First-principles data

2H-barium nickelate (P6_3/mmc) (+1% (0001) biaxial strain) was studied in M06-SX, where its calculated E_gap equals 3.80 eV.

MgZrSi2O7 (C2) was studied in HSE, where its calculated E_gap equals 6.39 eV.

Within revTPSS, MgHg2Te3 (Cc) is found to have a calculated E_gap of 0.45 eV.

Sc3CoRh2Pt6 (C2/m) (-3.6% biaxial strain in the (001) plane, other dimensions held) was studied in GGA-PBEsol, where its calculated E_gap equals 0.00 eV.

V3Mn2ReCo3Pt3 (P-1) (+0.75% (100) biaxial strain) was studied in PBEsol+DMFT, where its calculated E_gap equals 0.00 eV.

Within HSE, SrCu3Ge4O12 (Im-3) is found to have a calculated E_gap of 3.77 eV.

germanium tetrafluoride (I-43m) (under 3 GPa pressure) was studied in DD-r²SCANH, where its calculated E_gap equals 11.93 eV.

Within r²SCAN, Rh2Pt4In7Sn (Pm) (uniaxial [100] strain of -1.6%) is found to have a calculated E_gap of 0.00 eV.